First-principles data

Compound  Symmetry  System  Theory  Remark  Result
tetragonal Mg12AuIn3 intermetallic  P4/mmm  substitutional Pb impurity at the In site (site 1 of 2), 1 in every 6 substituted  r2SCAN+SOC  -  substitution energy 0.08 eV
rhombohedral BaPdAg2Ga4 intermetallic  R-3m  (10-10) slab, 3.8 Å thick film  r²SCAN  -  surface energy 0.83 J/m²
Y3PtIn3Sn2  -  (10-10) film, about 13 Å thick (on the ordered crystal's own axes)  GGA-PBEsol  -  lattice constant a 4.347 Å; lattice constant b 7.513 Å; mean distance to the nearest neighbour 2.875 Å; height between the outermost atoms 11.23 Å
MgCd2ZnO4  Cm  In substituting for Mg (site 1 of 2), 1 in 4  HSE06  doubtful: it includes the strain energy of another functional's geometry  substitution energy 2.69 eV